polar orthorhombic (Pca21) Hf0.5Zr0.5O2 with Y on 12.5% of the cation sites and Ta on 12.5% of the cation sites, stress-free, one quasi-random Hf12Zr12Y4Ta4O64 cell, single domain, axis 1 the long one and 3 along the polarization as counted from fluorite
functional: r2SCAN+rVV10
remark: not checked against measurements
elastic stiffness constant C11: 356 GPa
elastic stiffness constant C22: 385 GPa
elastic stiffness constant C33: 366 GPa
elastic stiffness constant C23: 125 GPa
elastic stiffness constant C13: 104 GPa
elastic stiffness constant C12: 140 GPa